With DFT-r2SCAN, we obtain for the (001) surface of Ni4Ir3 (space group I4/mmm) (ending in Ni over Ir and Ni and, on the other side, ending in Ni over Ir and Ir) an average surface formation energy of 2.37 J/m^2 and a directionally averaged mean tensile surface stress f of 0.1 N/m.
Calculations on a random solid solution of VₓTi₁₋ₓO₂ (x = 0.875) (space group Pmma, #51) with DFT-HSE06 (remark: The cell didn't keep the structure that is given, since the atoms of one kind of site moved 0.17 Å together, so its values are those of a distorted form) yield a computed E_gap of 2.0 eV.
With DFT-r2SCAN, we obtain for diffusion of Mo-site vanadium via Mo vacancies in bcc Mo a 3D migration barrier of 1.54 eV, a highest transition state energy for dopant hopping of 1.54 eV, an Ea for diffusion of 4.65 eV, a vacancy formation energy of 3.07 eV and a solute-vacancy binding energy (positive = attractive) of -0.04 eV. As measured, Mo (phase not stated) has an activation energy of diffusion of 4.9 eV (for V, 1803 to 1998 K, tracer).
With DFT-r2SCAN, we obtain for the (001) face of CoNi₇Si₈ (space group P1̄, #2) (Ni₄Si₄-terminated, with CoNi₃Si₄ beneath) a Δz of surface Si (positive away from the slab center) of -0.10 angstrom and a Δz of surface Ni (positive away from the slab center) of -0.16 angstrom.
Calculations on the (100) surface of BaGe2P2 (space group P42mc) (ending in half a plane of Ba over Ge, from the bulk band edges) with DFT-HSE06 yield an IP of 2.5 eV.
With r²SCAN with HSE06 band edges, we obtain for an O monovacancy in K₆Si₂O₇ (space group P2₁/c, #14) (Wyckoff position 4e at (0.43, 0.66, 0.63)) (remark: further charges may be stable) a (2+/0) charge transition level above the VBM of 2.94 eV and a (2+/0) charge transition level below the CBM of 2.31 eV.
With DFT-r2SCAN, we obtain for a defect pair of an interstitial H atom and W substituting for Hf in ordered Hf₀.₅Zr₀.₅O₂ (space group Pc, #7) (modeled as an ordered alloy) (remark: some electrons of W_Hf–H_i(-3) may be the host's own; some electrons of W_Hf–H_i(-5) may be the host's own; W_Hf–H_i(-5) may not be converged; the host may rearrange around W_Hf–H_i(-5)) a (3-/5-) charge transition level above the VBM of 4.46 eV.
Calculations on the (011̄2) face of Ba₂La₂CoTe₂O₁₂ (space group R3̄, #148) (LaO-terminated, with O beneath) with r²SCAN+U yield a Δz of surface La (positive away from the slab center) of -0.19 angstrom and a Δz of surface O (positive away from the slab center) of -0.25 angstrom.